crystal, symmetry, system, functional, remark, result, measured
Pb4HgS3Se2, "I4/mmm, No. 139", -, DFT (r2SCAN), -, ΔE_f -0.54 eV/atom, -
SeO4, "C2/c, No. 15", -, r2SCAN+D3(BJ), not the ground state, magnetization M 0.40 μB/atom, -
TaNbWRu3, "P4mm, No. 99", -, PBEsol+DMFT, -, calculated band gap 0.00 eV, -
HfZrNi8As4, "Cmmm, No. 65", "+2% (100) biaxial strain, out-of-plane dimension fixed", MACE-MPA-0 (machine-learned potential), -, strain energy E_s 11.87 meV atom⁻¹; average in-plane stress (tensile positive) 6.647 GPa, -
Al5P4As, R-3m, -, TM, -, calculated band gap 0.00 eV, -
La3NiAl3Ge2, "P-62m, No. 189", -, DFT (PBEsol), -, mean atomic volume 21.5 Å3/atom, -
PbMn2F6, "P-31m, No. 162", NSP calculation, optB88-vdW, -, energy referenced to the solution from a ferromagnetic initial guess 2502 meV per Mn atom, -
Mn2Ga2S5, "P-3m1, No. 164", NSP calculation, r2SCAN-L, doubtful: it includes the strain energy of another functional's geometry, energy referenced to the solution from a ferromagnetic initial guess 1405 meV per Mn atom, -
Ru3PtAl4, R-3m, -, DFT (PBEsol), -, ΔE_f -0.79 eV/atom, -
Cr3Hf2Ta3C8, "P2/m, No. 10", +3% [001] uniaxial strain, HISS, -, D(E) averaged from about 0.4 eV below to about 0.4 eV above E_F 0.149 states/eV per atom; degree of spin polarisation around E_F 32.99 %; largest atomic spin magnetic moment 2.576 Bohr magnetons, -
UCo2Ni2In, "C222_1, No. 20", -, DFT (r2SCAN), -, ΔE_f -0.06 eV/atom, -
AlBiO3, "C2/m, No. 12", -, MACE-MPA-0 (machine-learned potential), -, mean atomic volume 12.7 Å3/atom, -
Pb3Si3N8, "P-6, No. 174", -, GW (G0W0@r2SCAN), -, calculated minimum direct band gap 1.153 eV, -
NbWS2Se2, "Pm, No. 6", -, r2SCAN+D3(BJ), -, D(E) averaged from about 0.4 eV below to about 0.4 eV above E_F 0.346 states/eV per atom, -
In2PbC, P63/mmc, on the lattice of In2SnC, DFT-LDA, -, D(E) averaged from about 0.2 eV below to about 0.2 eV above E_F 0.244 states/eV per atom, -
Fe4Pt6CoNi, P4/mmm, at 4 GPa, EAM (force field), -, mean atomic volume 12.6 Å3/atom, -
D022 NbAl3, "I4/mmm, No. 139", -, RPA@r2SCAN, -, ΔE_f -0.46 eV/atom, -
Cr2Pt2AgAu3, Fmmm, -, DFT (r2SCAN), -, K_0 161 GPa, -
CaZrNb2O8, "I-4m2, No. 119", -, hybrid DFT (HSE06), -, mean atomic volume 13.8 Å3/atom, -
Fe6SiC2F6, "P-31m, No. 162", -, rev-vdW-DF2, -, magnetization M 0.80 μB/atom, -
Sn2ZrO4, "P4_2/mbc, No. 135", -, B3LYP, -, mean atomic volume 18.3 Å3/atom, -
MnS2, Fmm2, -, HSE06+D3(BJ), -, largest atomic spin magnetic moment 3.286 Bohr magnetons, "MnS2 (Pa-3): ordered moment 5 μB (for Mn, 4.2 K)"
BaCdH4F8, "F222, No. 22", fixed SrCdH4F8 cell, DFT (PBEsol), doubtful, harmonic average of the effective mass of holes over crystal directions 3.518 m0, -
Na3Mn2BiO6, "C2/m, No. 12", -, DFT (PBEsol), -, mean atomic volume 12.2 Å3/atom, -
Hf2SnS4Se2, "P3m1, No. 156", at 0.5 gigapascals, HSE06+D3, -, calculated band gap 1.29 eV, -
ZnSiCl6, R-3, -, r2SCAN-L, -, average electron effective mass 0.57 m0, -
Pt7Pb, "Fm-3m, No. 225", "(110) biaxial strain, ε = -2%", DFT (PBEsol), -, strain energy E_s 7.510 meV atom⁻¹; average in-plane stress (tensile positive) -3.584 GPa, -
HfSn2TiS8, "C2/m, No. 12", "(001) biaxial strain, ε = +1.2%", optPBE-vdW, -, mean atomic volume 23.6 Å3/atom, -
Zr10CrW, P-1, -, HSE12s, -, D(E) averaged from about 0.4 eV below to about 0.4 eV above E_F 1.036 states/eV per atom, -
BaCr2As2O8, "P1, No. 1", -, DFT (r2SCAN), -, largest atomic spin magnetic moment 3.710 Bohr magnetons, -
polar orthorhombic HfO2, "Pca2_1, No. 29", "-2.25% [001] uniaxial strain, lateral dimensions fixed", hybrid DFT (HSE06), -, mean nearest-neighbor separation 2.054 Å; minimum first-shell distance around O 2.028 Å; longest O bond length in the first coordination shell 2.214 Å, -
ordered NaBr0.5I0.5, -, "ultrathin sheet, fixed Ag2BrI cell", DFT (PBEsol), doubtful, ionization energy 5.95 eV, -